First-principles data

CeSn3O8 (Immm) was studied in HSE06 hybrid DFT, where its magnetization M equals 0.0 μB/atom. Mg4Rh5In (No. 123) was studied in r2SCAN meta-GGA, where its magnetization M equals 0.0 μB/atom. Within r2SCAN meta-GGA, ordered CdSe0.875S0.125 (No. 216) is found to have a magnetization M of 0.0 μB/atom. Within r2SCAN meta-GGA, Ta6NbW3 (No. 11) is found to have a magnetization M of 0.0 μB/atom. PbIr2O6 (P-31m) was studied in r2SCAN meta-GGA, where its magnetization M equals 0.2 μB/atom. Within rev-vdW-DF2, Sb7(AsF6)F34 (No. 2) is found to have a magnetization M of 0.0 μB/atom. Within r2SCAN meta-GGA, Ba2PtO3 (No. 44) is found to have a magnetization M of 0.0 μB/atom. ordered Ga0.875Al0.125Sb (No. 216) was studied in HSE06 hybrid DFT, where its magnetization M equals 0.0 μB/atom. Within r2SCAN meta-GGA, Pr2O3 (Ia-3) (remark: 4f moments left out) is found to have a magnetization M of 0.0 μB/atom. titanium arsenide (No. 194) was studied in r2SCAN+rVV10, where its magnetization M equals 0.0 μB/atom. Ca3Pt4Al7 (No. 139) was studied in r2SCAN meta-GGA, where its magnetization M equals 0.0 μB/atom. Pd6Al (No. 166) was studied in r2SCAN meta-GGA, where its magnetization M equals 0.0 μB/atom. Within r2SCAN+U, NaNi2O4 (P2/m) (remark: the magnetic order is undecided) is found to have a magnetization M of 0.1 μB/atom. Within r2SCAN meta-GGA, CaCrSi2O6 (C2/c) is found to have a magnetization M of 0.0 μB/atom. Zn7Ni8PdO16 (No. 166) was studied in r2SCAN+U, where its magnetization M equals 0.1 μB/atom. Within r2SCAN+rVV10, Ca3WO6 (R3) is found to have a magnetization M of 0.0 μB/atom. Sb8Se3S9 (P-1) was studied in HSE06+D3, where its magnetization M equals 0.0 μB/atom. Within r2SCAN meta-GGA, DyRhGe (No. 62) (remark: 4f moments left out) is found to have a magnetization M of 0.0 μB/atom. Within r2SCAN meta-GGA, SrRhGa4Ge2 (P4/mmm) is found to have a magnetization M of 0.0 μB/atom. Within r2SCAN meta-GGA, A-site-ordered spinel LiInCr4S8 is found to have a magnetization M of 0.9 μB/atom. UHfNb2C4 (No. 160) was studied in r2SCAN meta-GGA (remark: the magnetic order is undecided), where its magnetization M equals 0.2 μB/atom. Fe29InO40 (No. 82) was studied in r2SCAN+U, where its magnetization M equals 0.7 μB/atom. Sr7PdRh8Te8O48 (No. 5) was studied in r2SCAN meta-GGA (remark: the magnetic order is undecided), where its magnetization M equals 0.0 μB/atom. Within B3LYP, Y8CrV7O32 (No. 82) (remark: the magnetic order is undecided) is found to have a magnetization M of 0.0 μB/atom. Within DFT (PBEsol), Ni2PdTe4 (No. 227) is found to have a magnetization M of 0.0 μB/atom. sodium strontium orthoborate (No. 14) was studied in r2SCAN meta-GGA, where its magnetization M equals 0.0 μB/atom. Within r2SCANh, TlCa7Ag16Se16 (No. 164) is found to have a magnetization M of 0.0 μB/atom. CaMo5O8 (No. 14) was studied in r2SCAN meta-GGA, where its magnetization M equals 0.0 μB/atom. Sr2LaGaO5 (No. 69) was studied in HSE06 hybrid DFT, where its magnetization M equals 0.0 μB/atom. Ag8GeAs7Se16 (P-1) was studied in r2SCANh, where its magnetization M equals 0.0 μB/atom. Within r2SCAN meta-GGA, FeGa7Al24N32 (No. 8) (remark: the magnetic order is undecided) is found to have a magnetization M of 0.1 μB/atom. BaMn3O6 (No. 12) was studied in r2SCAN meta-GGA (remark: the magnetic order is undecided), where its magnetization M equals 0.4 μB/atom.